First-principles data

When GaMg2 (P63/mmc) is calculated with PET-MAD-S 1.6 (machine-learned potential), the E_f is -0.05 eV per atom. In experiments on GaMg2 (P-62c), the formation enthalpy is -27.2 kJ/mol (derived from measured fusion and liquid mixing enthalpies, fusion and mixing calorimetry). When Ge3Ga3Sb3SeS2 (P31m) (under uniaxial strain of -2% in the [11-20] direction) is calculated with MACE-MPA-0+D3(BJ) (machine-learned potential), the strain-induced change in total energy is 1.193 meV per atom and the longitudinal stress in uniaxial tension (+) or compression (−) is -0.715 GPa. When Sr2TlTaO6 (C2/m) is calculated with MACE-MPA-0 (machine-learned potential), the arithmetic mean of the Voigt and Reuss shear moduli is 49.93 GPa, the VRH-averaged elastic modulus E is 132.4 GPa, the Poisson's ratio νH in the Hill approximation is 0.326, the longitudinal acoustic velocity (polycrystalline average) is 5.081 km/s, the transverse sound velocity vt of the polycrystalline aggregate is 2.583 km/s and the Debye temperature derived from elastic moduli is 352.9 K. When Al2Ni (Fm-3m) is calculated with vdW-DF, the DOS within ~0.2 eV of EF is 0.456 states/eV per atom and the mean Fermi velocity ⟨vF⟩ is 8.691 10⁵ m/s. We ran BEEF-vdW on In3AlSb2As2 (R3m) (-1.2% biaxial strain in the (0001) plane) and found that its V/N is 31.4 Å³ per atom. When Al4Co3Rh (P4/mmm) is calculated with mBEEF, the V/N is 11.6 Å³ per atom. When Ga2InAuLa (C2) is calculated with OFR2, the V/N is 21.6 Å³ per atom. We ran optB88-vdW on Mg3CdO4 (P-4m2) and found that its V/N is 13.4 Å³ per atom.